Simulation summary

- TaAuAg [P4/nmm], (110) surface, 4.0 Å film: HISS N(E) within ~0.2 eV of E_F 0.431 states/eV per atom
- trigonal VNaCs₂I₆ [#164], neutral Cs self-interstitial (Csᵢ), 30 atoms/cell: HISS net spin magnetic moment per cell 7 μB, maximum spin magnetic moment on a single atom 2.788 μB